Calculated properties

tetragonal TiTaWPt (space group No. 99) by MACE-MPA-0 (machine-learned potential) => frequency of the lowest Γ-point optical mode (negative values denote imaginary frequencies) 88.84 1/cm
hexagonal ZrPd2In (space group No. 194) by DFT-PBEsol => formation energy from the elements -0.67 eV per atom
m-hafnium oxide by DD-RSH-CAM => computed electronic band gap 6.68 eV; vs lab value: band gap = 5.7 eV (monoclinic)
trigonal SnSi5C6 (space group No. 156) by PET-OMat-S+D3(BJ) (machine-learned potential) => frequency of the lowest Γ-point optical mode (negative values denote imaginary frequencies) 94.80 1/cm, κl,avg (300 K) 139.0 W/m-K, lattice thermal conductivity κ⊥ (normal to c) at room temperature 179.8 W/m-K, c-axis lattice thermal conductivity at room temperature 57.33 W/m-K, average lattice thermal conductivity of the isotopically pure crystal at room temperature 170.9 W/m-K
tetragonal Ta5Rh (space group No. 123) by SCAN+rVV10 => formation energy from the elements -0.21 eV per atom
tetragonal AuInPd2 (space group No. 99) by DFT-HSE06 => density of states within about 0.2 eV of the Fermi energy 0.286 states/eV per atom
monoclinic scandium phosphate (space group No. 14) by DSH => computed Eg (direct) 6.428 eV
hexagonal CaBi (space group No. 194), biaxially strained by -1.6% in the (0001) plane by DFT-r2SCAN => εzz (z normal to the (0001) plane) 0.434 %
rhombohedral Ti2Pt2GePb (space group No. 160) by rSCAN => hole effective mass mh* harmonically averaged over directions 0.657 mₑ
orthorhombic molybdenum trisulfide (space group No. 74), biaxially strained by +2% in the (001) plane by CHGNet 0.3.0 (machine-learned potential) (remark: without LO-TO splitting) => highest Γ-point phonon frequency 493 1/cm
tetragonal Mn2GaBi3 (space group No. 115) by DFT-PBEsol => formation energy from the elements 0.25 eV per atom
SrTiPt2 (space group Cmmm) by DFT-r2SCAN => a 4.601 Å, cell parameter along the b axis 4.599 Å, c-axis lattice parameter 7.457 Å, calculated density 11.06 g/cm³, mean distance to the closest neighbouring atom 2.832 Å, average nearest-neighbor distance around Ti (CN = 8) 2.693 Å
trigonal ZrMoC (space group No. 157), using the TiMoC cell parameters by MS1 => density of states within about 0.2 eV of the Fermi energy 0.535 states/eV per atom
hexagonal Hf4C2AsTe (space group No. 187) by DFT-r2SCAN => phonon-limited in-plane resistivity ρab at room temperature 23.91 uOhm cm, c-axis resistivity due to electron-phonon scattering at room temperature 90.68 uOhm cm, electron-phonon coupling constant λ 0.385, electron mean free path at room temperature 7.300 nm
SnPtO4 (space group I41md) by DFT-PBEsol => cell volume per atom 11.5 Å³/atom
tetragonal CuAuIn2Te4 (space group No. 82) by N12 => Γ-point frequency of the computational cell's topmost phonon branch 166.8 1/cm
tetragonal ZnIn2SnN4 (space group No. 82) by DFT-r2SCAN => cell volume per atom 14.5 Å³/atom
In3Sb2 (space group P-3m1) by DFT-r2SCAN => density of states within about 0.2 eV of the Fermi energy 0.339 states/eV per atom, polarization-averaged intraband plasma energy 4.207 eV, free-carrier plasma energy in the ab plane 4.566 eV, unscreened plasma frequency along c 3.376 eV, ρ × λ (directional average) 23.04 10⁻¹⁶ Ω m², (ρλ)_ab 19.86 10⁻¹⁶ Ω m²
monoclinic BaNi2Al2 (space group No. 12) by DFT-HSE06 => density of states within about 0.2 eV of the Fermi energy 0.469 states/eV per atom
tetragonal ordered HgS0.5Se0.25Te0.25 (space group No. 115) by r2SCAN+D3(BJ)-ATM => cell volume per atom 28.8 Å³/atom
rhombohedral SrVF6 (space group No. 166), biaxially strained by +1% in the (11-20) plane by DFT-HSE06 (remark: doubtful: the cells may differ in a second way, such as a distortion that only some of them made, so their differences needn't come from the stated change) => computed electronic band gap 3.28 eV
tetragonal ordered Mg0.2Cd0.8Te (space group No. 82) by DFT-r2SCAN (remark: doubtful) => c-axis lattice thermal conductivity at room temperature 4.313 W/m-K
monoclinic GeBiF5 (space group No. 15), using the SnBiF5 cell parameters by DFT-PBEsol (remark: without LO-TO splitting) => highest Γ-point phonon frequency 479 1/cm
trigonal CaAg2Te2 (space group No. 164) by PET-OMAD-S+D3(BJ) (machine-learned potential) => formation energy from the elements -0.64 eV per atom
tetragonal ordered Nb2Te0.25Se0.75 (space group No. 107) by r2SCAN+D3(BJ) => formation energy from the elements -0.56 eV per atom
CsBiS2 (space group R3m) by DFT-r2SCAN => frequency of the lowest Γ-point optical mode (negative values denote imaginary frequencies) 36.58 1/cm
orthorhombic ordered Ta2W0.5Mo0.5Ag (space group No. 38), using the Ta4WMoRu2 cell parameters by DFT-r2SCAN => mean distance to the closest neighbouring atom 2.734 Å, average Ag-site bond length (8 nearest neighbors) 2.805 Å
orthorhombic Zr4N3O (space group No. 65) by AM05 => density of states within about 0.2 eV of the Fermi energy 0.360 states/eV per atom
rhombohedral Au3InSnBi (space group No. 146) by DFT-r2SCAN => a 6.583 Å, c-axis lattice parameter 11.20 Å, calculated density 12.25 g/cm³, mean distance to the closest neighbouring atom 2.867 Å
tetragonal Cs2GeF2Cl4 (space group No. 139), pressurized to 4 GPa by DFT-r2SCAN => cell volume per atom 23.5 Å³/atom
cubic ordered Cs0.5K0.5Br (space group No. 225), using the RbKBr2 cell parameters by DFT-r2SCAN (remark: without LO-TO splitting) => highest Γ-point phonon frequency 97 1/cm
triclinic ordered SnS1.5Se0.5 (space group No. 2) by SevenNet-l3i5+D3(BJ) (machine-learned potential) => formation energy from the elements -0.49 eV per atom